Computed values

At the OFR2 level, a (101)-cut slab of Ir3Si (iridium silicide) (ca. 11 Å thick) shows a DOS within ~0.2 eV of EF of 0.766 states/eV per atom.
According to DFT-HSE06, α-SnO has a DOS within ~0.4 eV of EF of 0.023 states/eV per atom.
According to OFR2, Ba2CaMnO6 (barium calcium manganese oxide) (Fm-3m, no. 225) has a DOS within ~0.4 eV of EF of 0.707 states/eV per atom, a DOS spin polarization near EF of 60.33 % and a highest spin moment of any atom of 1.399 μB.
At the DFT (LDA) level, Nb2Co2Cu intermetallic (P4/mbm, no. 127) shows a computed energy gap of 0.00 eV.
At the ωB97X level, W2SSeTe2 (P3m1, no. 156) shows a computed max. energy gap near EF of 4.376 eV and a computed energy of the lowest unoccupied state relative to the highest occupied state of 4.376 eV.
According to DFT-PBEsol, neutral V_Zn (next to 3 S and 1 Te) in Zn4Cd4S5Te3 (P3m1, no. 156) (supercell size: 48 atoms) (remark: doubtful: the moment doesn't fit the electron count, so bands are partly filled on this k-mesh) has a computed max. energy gap near EF of 0.236 eV and a computed energy of the lowest unoccupied state relative to the highest occupied state of 0.000 eV.
According to r²SCAN+SOC, a (100)-oriented surface of ZnHgSeTe (Pmn21, no. 31) (slab thickness = 8.5 Å) has an E_vac − E_VBM of 5.38 eV.
According to optB88-vdW, a (110)-cut slab of YScIrZn intermetallic (around 10 angstroms thick, outermost scandium swapped out for hafnium) has a DOS within ~0.2 eV of EF of 0.697 states/eV per atom.
At the DFT (LDA) level, Pt substituting for Ni in RhNiCu2Al4 (C2) (1 in 4) shows a DOS within ~0.4 eV of EF of 0.311 states/eV per atom.
According to DFT (LDA), the (11-20) surface of CoO (P63mc) (8.6 Å film) (remark: not the ground state; doubtful: it includes the strain energy of another functional's geometry) has an E_surf of 1.51 J/m2.
At the DFT-r2SCAN level, Li substituting for Pd (next to 7 Mg, 6 Pd and 1 Sn) in Mg5Pd6Sn (P2/m) (1 in 12) shows a DOS within ~0.4 eV of EF of 0.350 states/eV per atom.
According to vdW-DF-C09, neutral V_Si (6-fold site) in Sc3Si5 (scandium silicide) (P31m, no. 157) (24-atom simulation cell, Sc-rich chemical potentials) (remark: doubtful: it includes the strain energy of another functional's geometry) has a defect formation enthalpy ΔHf of -0.17 eV.